Computed values

alpha-alumina (space group R-3c, no. 167), nearest-neighbor V_O–Hf_Al pair, charge -2, spin 1/2, about C1 symmetry, nucleus: O with 4 Al at 1.88 to 1.93 Å, 3.38 Å from the atom with the most spin by DD-PBE0 on HSE06 geometries => ¹⁷O Fermi contact term -30.9 MHz, anisotropic part b of the ¹⁷O hyperfine interaction (A∥ = a_iso + 2b) -2.95 MHz, atomic spin population (Voronoi partitioning) 0.028 electrons
RuCl4* → RuCl3* + Cl* on Ru(0001) already carrying 9.8 × 10¹⁴ O adatoms/cm², 1.02 nm² cell by harmonic transition-state theory on RPBE//rev-vdW-DF2 (remark: may be too fast, as any rise to the separated fragments isn't counted) => log10 of the rate constant of the forward reaction in s⁻¹ at 200 °C 10.1, log10 of the rate constant of the forward reaction in s⁻¹ at 300 °C 10.6, log10 of the rate constant of the forward reaction in s⁻¹ at 400 °C 11.1, decadic logarithm of the reactive sticking coefficient at 300 °C in the absence of blocking by the layer -7.2
O vacancy with added OH near the interface of nitrided SiO2 on the polar faces of 4H-SiC, 0.9 Å into the amorphous SiO2 from interface 1, the Si face, (0001), of 4H-SiC against nitrided SiO2 by HISS (remark: one site in one model; a lower structure may be missing; not checked against measurements) => Eb (positive if bound) relative to an isolated OH radical at fixed charge +1 6.58 eV, Eb (positive if bound) relative to an isolated OH radical at fixed charge 0 3.21 eV, binding energy (positive if bound) relative to a free OH radical (Fermi level at the VBM of 4H-SiC) 5.78 eV, binding energy (positive if bound) relative to a free OH radical (Fermi level at mid-gap of 4H-SiC) 5.09 eV, binding energy (positive if bound) relative to a free OH radical (Fermi level at the CBM of 4H-SiC) 3.55 eV
ruthenium aluminide (space group Pm-3m, no. 221), N-N pair (interstitial N), CsCl type structure, 108-site supercell, 3.02 Å apart, sharing 2 host neighbours, each N beside 2 Al and 4 Ru by r2SCAN => change in relaxation volume upon pair formation 0.2 Å3, greatest distance moved by a host atom 0.35 Å, q_Bader(N) -1.68 e, shortest N-Al interatomic distance 1.84 Å
vanadium nitride (space group P-6m2, no. 187), Be_i diffusion by RPBE on r2SCAN geometries (remark: not checked against measurements) => activation energy for migration in three dimensions 4.74 eV, solution energy at the highest saddle point, relative to bulk Be 6.66 eV
PtCoO2 (space group R-3m), delafossite structure, in shear on (0001) along [01-10], other stresses relaxed by r2SCAN => ΔV/V0 at shear strain γ = 21% -1.0 %, ΔV/V0 at shear strain γ = 24.5% -1.3 %, ΔV/V0 at shear strain γ = 28% -1.6 %, ΔV/V0 at shear strain γ = 31.5% -1.8 %, ΔV/V0 at shear strain γ = 35% -2.0 %, ΔV/V0 at shear strain γ = 36.8% -2.0 %
cleavage of hydrogen from surface-bound CH3N(CH2)CH2CH2N(CH3)CH3, with CH3N(CH)CH2CH2N(CH3)CH3 and H both staying adsorbed, on Ni2Al3(10-11) terminated by aluminum by harmonic transition-state theory on RPBE//rev-vdW-DF2 (remark: the barrier may be too low, as DFT didn't follow the whole path) => log10 of the rate constant of the forward reaction in s⁻¹ at 200 °C 5.0, log10 of the rate constant of the forward reaction in s⁻¹ at 300 °C 6.6, log10 of the rate constant of the forward reaction in s⁻¹ at 400 °C 7.8, log₁₀(k_−1/s⁻¹), reverse step, per site with θ = 1 for each reacting adsorbate, T = 300 °C 6.6
zincblende gallium arsenide, nearest-neighbor H_i–N_As pair, charge 0, C3v symmetry by HSE06 at r2SCAN's lattice => d(H–N) at the defect (64-atom host supercell, 1 k-point) 1.039 Å
polar Pca2₁ phase of Hf0.5Zr0.5O2 with 3.12 cat.% Ca and 6.25 cat.% Ta, stress-free, one quasi-random Zr15Hf14Ta2CaO64 cell, uniform polarization reversal through the tetragonal structure by r2SCAN (remark: not checked against measurements) => polarization switching barrier 54.0 meV per formula unit, reaction energy of polarization switching, E_final − E_initial, without dopant rearrangement -4.1 meV per formula unit, spontaneous polarisation along c, taken as half the switched charge 52.0 μC cm⁻²
the reaction Cu(dmap)2* → Cu(CH3N(CH3)CH2CH(CH2)O)(dmap)* + H* on Al-terminated θ-CuAl2(001) precovered with 16.4 H per nm², 1.83 nm² cell, dmap: 1-dimethylamino-2-propoxide by harmonic transition-state theory on r2SCAN+rVV10//rev-vdW-DF2 (remark: the same calculation in rev-vdW-DF2 missed its lab check on clean surfaces' barriers; the barrier may be far too high, as the path may not begin at the reactant's lowest pose; the surface itself rearranges; the layer rearranges into a higher form than its reference, and a lower one may exist; may include a further rebuilding of the surface; may be too fast, as any rise to the separated fragments isn't counted) => decadic logarithm of the reactive sticking coefficient at 300 °C in the absence of blocking by the layer -1.4
single MoS2 sheet, one impact of a neutral 25 eV Ne atom, incident along the normal, on a line that passes 1.44 Å from S at the top and 1.89 Å from S at the top, slab at 0 K by r2SCAN molecular dynamics (remark: not checked against measurements; one trajectory, not a mean) => substrate broken-bond count (final state) 0.00
SiH3Cl adsorbed on Si-terminated MnP-type RhSi(011) (axes b < a < c) precovered with 4.4 CH2CHCH2 per nm², 1.58 nm² cell by rev-vdW-DF2 (remark: this method missed its lab check on clean surfaces; an adsorbed state may be short-lived) => energy of adsorption (negative = exothermic) -0.33 eV
initially bare Si(100), with buckled dimers (p(2×2)), then modified (added Br: 3.4 per nm²), recoil ejection of SiBr from the surface, kick along the outward normal to the group SiBr as a whole, which has 3 Si-Si bonds to the surface and whose Si lies 2.08 Å below the highest atom, 1.18 nm² cell at 0 K, one trajectory after a recoil of 17.28 eV by r2SCAN molecular dynamics => ΔE_pot at 9.41 fs 0.92 eV, ΔE_pot at 19.28 fs 2.69 eV, ΔE_pot at 29.45 fs 4.35 eV, ΔE_pot at 40.01 fs 5.34 eV, ΔE_pot at 52.92 fs 6.39 eV, ΔE_pot at 64.63 fs 7.33 eV
amorphous InGaZnO4 capped with amorphous SiO2, O vacancy with added Cl (charge +1; 3.3 Å into the amorphous InGaZnO4 from the interface; nearest its centre are Cl at 0.0 Å, Zn at 2.4 Å and Ga at 2.4 Å) in a stack by PBEsol on HSE06 geometries (remark: atoms' shifts narrowly missed their lab check; one small model of the interface; includes a wider rearrangement of the stack) => initial-state shift in the 2p binding energy of one zinc atom caused by the defect centered 2.4 Å away 0.69 eV, initial-state shift in the 2p binding energy of one gallium atom caused by the defect centered 2.4 Å away 0.62 eV, initial-state shift in the 3d binding energy of one indium atom caused by the defect centered 2.5 Å away 0.22 eV, initial-state shift in the 1s binding energy of one oxygen atom caused by the defect centered 2.6 Å away 0.61 eV, initial-state shift in the 1s binding energy of one oxygen atom caused by the defect centered 2.7 Å away 0.43 eV, initial-state shift in the 1s binding energy of one oxygen atom caused by the defect centered 2.9 Å away 0.45 eV
gaseous LaEtCl2, name: dichloro(ethyl)lanthanum by binary-encounter-Bethe (BEB) theory on G0W0 levels//ωB97X-D3(BJ) (remark: not checked against measurements) => peak total electron-impact ionisation cross-section 19.2 Å², electron impact energy at maximum σ_ion 66 eV
carbon (space group Fd-3m, no. 227), Ru_C defect, charge +1, spin 1/2, about D2d symmetry, nucleus: C with 4 C at 1.53 to 1.54 Å, 5.05 Å from the atom with the most spin, mean of 4 alike by r2SCAN on HSE06 geometries (remark: not a gapped ground state in this method; in a test radical the isotropic part was over 25% off the all-electron value) => A_iso(¹³C) 1.51 MHz, dipolar ¹³C hyperfine coupling constant T (A∥ = a_iso + 2T) 0.30 MHz
OH-terminated anatase TiO2(001) (4.7 terminal OH nm⁻²), Xe atom (no bond to the surface) of reacted XeF2 (split into Xe (with no bond to the surface) and 2 × F (on Ti)), coverage 0.78 per nm² by r2SCAN+rVV10 (remark: the real surface's full reconstruction is left out; other products may be lower) => height z (z = 0 at the top heavy atom of the adsorbate-free surface) 2.1 Å
Ru atom dissolved interstitially in amorphous TeO2, charge 0, mean over cells by PBEsol on r2SCAN geometries (remark: not checked against measurements; a learned potential made the glass; a lower path may be missing) => diffusion barrier for 10 Å of travel starting at the global-minimum site 2.74 eV
4H-silicon carbide, Tc_Si defect, 4H polytype, charge 0, spin 1/2, on the quasi-cubic site of Si, about C1 symmetry, nucleus: Si with 4 C at 1.88 to 1.90 Å, 3.04 Å from the atom with the most spin by HSE06 (remark: the isotropic part lacks core polarization) => ²⁹Si a_iso -19.6 MHz, anisotropic HF interaction constant b for ²⁹Si (defined by A∥ = a + 2b) -1.75 MHz
OH-terminated α-cristobalite SiO2(101) with 4.9 single Si-OH groups per nm², band of the Si-O stretch of OH bonded to Si (mixed with the bend of OH bonded to Si; motion of the slab's own bonds; the lower in wavenumber of 2 such; 3 modes per cell) at the reacting site before the step O-SiMe3* + [AlMe2(OiPr)]2 → O-Al2Me3(OiPr)2* + SiMe4 (earlier: SiMe3(NMe2) binds at O-H and loses NMe2 as HNMe2), 1.6 nm² cell by rev-vdW-DF2 (remark: such values missed their lab check in r2SCAN+rVV10) => intensity-weighted band center in the harmonic approximation 886 cm-1
tantalum disilicide (space group P6222, no. 180), dissolved Ir, rich limits set by the pure elements or spontaneous vacancies, ignoring other compounds by PBEsol on r2SCAN geometries (remark: the same calculation in r2SCAN missed its lab check; this route is in doubt) => activation energy for Ta-vacancy-mediated diffusion at equilibrium under Ta-rich conditions, referenced to the most stable site 9.81 eV, equilibrium Ea for Ta-vacancy-assisted diffusion from the ground-state site, Si-rich 7.03 eV
reaction [Zn(H2O)6]²⁺ + C7H4O3²⁻ ⇌ [Zn(C7H4O3)(H2O)4] + 2 H2O in aqueous solution, ligand, in any protonation state: salicylate by ωB97M-V/SMD//B3LYP-D4 with no outer waters (remark: this method missed its lab check; the method's mean absolute error on like measurements is 9.3 log units) => log K for binding at 25 °C 18.4, standard molar Gibbs energy of reaction at 25 °C -104.8 kJ/mol
amorphous Ga-Zn mixed oxide with a molar Ga-to-Zn ratio of 1:2, Zn atom (bonded to 4 O; 3.84 Å from the defect) at an O vacancy holding one H (charge -1; as H on metal; the missing O was bonded to 1 Ga and 3 Zn; nearest metals Zn at 1.8 Å, Zn at 1.9 Å, Zn at 1.9 Å, Ga at 2.3 Å and Zn at 3.2 Å) by r2SCAN (remark: not checked against measurements; a learned potential made the glass; metals trap two of the electrons, and in HSE06 such forms are almost never as stable as charge +1; without the cell's charged background, about 0.2 eV higher per unit of positive charge; with the core hole its sign may differ) => initial-state Zn 1s core-level binding energy shift relative to the Zn average in the defect-free film -0.13 eV, Zn 1s binding energy shift in the initial-state approximation, relative to the same atom without the defect -0.01 eV
gas-phase conversion of TiBr3F to TiBr2F2 via protonolysis by HF with release of HBr by transition-state theory with Eckart tunneling on PBE0-D3(BJ)//ωB97X-D3(BJ) (remark: the same calculation in ωB97M-V missed its lab check on rates) => common logarithm of the high-pressure limiting rate coefficient in cm³ molecule⁻¹ s⁻¹ at 100 °C -17.3, common logarithm of the high-pressure limiting rate coefficient in cm³ molecule⁻¹ s⁻¹ at 200 °C -16.4, common logarithm of the high-pressure limiting rate coefficient in cm³ molecule⁻¹ s⁻¹ at 300 °C -15.8, common logarithm of the high-pressure limiting rate coefficient in cm³ molecule⁻¹ s⁻¹ at 400 °C -15.3
N adsorbed on free-standing monolayer 1T-PtS2 by rev-vdW-DF2 (remark: the same atoms are lower as another defect; not checked against measurements) => binding energy of the free neutral atom to the sheet (positive if bound) 2.69 eV
nickel monoaluminide (space group Pm-3m, no. 221), rearranged defect that began as C on Al's site by r2SCAN (remark: not checked against measurements; a host atom left its site as it relaxed) => defect formation energy relative to the lowest-energy C site at the Ni-rich limit where a native defect becomes spontaneous 0.00 eV, defect formation energy relative to the lowest-energy C site at the Al-rich limit where a native defect becomes spontaneous 1.12 eV, ΔEf relative to the most stable C site (midpoint chemical potentials) 0.24 eV
Ir atom dissolved interstitially in amorphous LaAlO3, charge -1, Fermi level at mid-gap, mean over cells' lowest sites by DD-PBE0 on r2SCAN geometries (remark: not checked against measurements; a learned potential made the glass) => solution energy relative to an isolated Ir atom -2.35 eV
missing O atom with H added, near the boundary of amorphous HfO2 on amorphous InGaZnO4, 1.1 Å into the amorphous HfO2 from interface 1 by r2SCAN (remark: one site in one model; the defect moves or rebonds away from this site; a lower state of another sort isn't counted; a lower structure may be missing; the passivant doesn't stay bonded at the defect; includes a wider rearrangement of the stack; not checked against measurements) => energy change on passivation, atoms exchanged with H2 molecules, Fermi level at midgap of amorphous InGaZnO4 (negative if exothermic) -1.80 eV
amorphous In-Ga mixed oxide with a molar In-to-Ga ratio of 2:1, interstitial H (charge +1) by r2SCAN (remark: not checked against measurements; a learned potential made the glass; without the cell's charged background, about 0.2 eV higher per unit of positive charge; with the core hole its sign may differ; some sites include a lasting rearrangement of the glass) => initial-state ΔEB(O 1s) (mean for non-hydroxyl O within 4 Å of the defect, referenced to the same atoms in the defect-free cell, averaged over 33 sites) 0.08 eV, defect-induced change in the average initial-state 1s binding energy of the same non-hydroxyl oxygen atoms within 4 Å of the defect (minimum across 33 sites) -0.10 eV, ΔBE(O 1s) (initial state, with defect minus without for the same atoms, mean over non-OH O at r ≤ 4 Å from the defect, max over 33 sites) 0.22 eV
otherwise bare InP(110), reaction AsH2* + H* → AsH* + H2(g) (elimination from an adsorbed fragment; the group's H leaves with the other site's H, and its As atom bonds to that site) at two bonded surface atoms (In-AsH2 and P-H), 1.47 nm² cell by rev-vdW-DF2//r2SCAN+rVV10 (remark: not checked against measurements; the surface rearranged as it relaxed) => overall reaction energy, products separated 0.84 eV, reaction energy with products still adsorbed 0.80 eV, desorption energy of the gaseous product 0.04 eV
interstitial hydrogen in amorphous indium silicon oxide (In:Si = 14:1), 152-atom sample no. 1 by HSE06 + transition-state theory with r2SCAN prefactors (remark: a learned potential made the glass; the activation energy is too high, to judge by measurements on In-Ga-Zn oxides) => log10 diffusion coefficient (cm²/s) of the defect with charge +1 at T = 100 °C -18.4, log10 diffusion coefficient (cm²/s) of the defect with charge +1 at T = 200 °C -14.8, log10 diffusion coefficient (cm²/s) of the defect with charge +1 at T = 300 °C -12.5, log10 diffusion coefficient (cm²/s) of the defect with charge +1 at T = 400 °C -10.9
Ga at the coincidence interface of Cu(111) with bcc Ta(110), one solute atom per 0.78 nm², matched at 14:10 surface cells, rotated by 10.2°, Ta strained by 3.1% and -2.7% by r2SCAN (remark: this method missed its lab check; an idealized interface, with no sites tried inside the Ta; the conductor would break within itself first) => ΔW_sep per solute atom (Rice-Wang), solute on the Cu fracture surface, negative for embrittlement -0.28 eV, areal change in interface separation energy caused by the solute, solute left on the Cu surface -0.06 J/m²